Computed values

DFT (r2SCAN) predicts that NaAgAl2Se4 (#82) has a magnetic moment per atom of 0.00 μB/atom. DFT (r2SCAN) predicts that the (1 1 -2) MgZn15Ge16As8P24 surface (#1) has an E_surf of 0.88 J m⁻².